DFT results

Within r2SCAN, AgLa₂O₂P [P3m1, no. 156] is found to have a shear modulus μ of 19 GPa and a Young modulus of 54 GPa. Within the study of a defect (r²SCAN, against HSE06's band edges, with one trapped carrier's self-interaction removed), a lithium substitutional on zinc (Li_{Zn}) in ordered Cd₀.₂₅Zn₀.₇₅O [P3m1, no. 156] is found to have an E_f(defect) at EF = (EV + EC)/2 for the most favorable chemical potentials of 0.79 eV.